{"compound": "AlN (P63mc) with C on 2.78% of the Al sites (1.3×10²¹ cm⁻³)", "system": "periodic array of neutral dopants, at the undoped r2SCAN lattice, site symmetry m, no spin-orbit coupling", "method": "LAK on r2SCAN geometries", "remark": "not checked against measurements", "computed mean energy of the lowest minority-spin impurity band in the gap above the valence band edge [eV]": 1.00, "computed bottom of the lowest in-gap impurity band (minority spin) above the VBM [eV]": 0.92, "computed top of the lowest impurity band in the minority-spin channel in the band gap, measured from the valence band maximum [eV]": 1.06, "occupancy of the lowest minority-spin impurity band in the band gap [%]": 100, "C contribution to the lowest impurity band within the band gap, minority-spin channel [%]": 0.0, "contribution from atoms neighbouring the C impurity to the lowest-lying minority-spin defect band in the gap [%]": 71}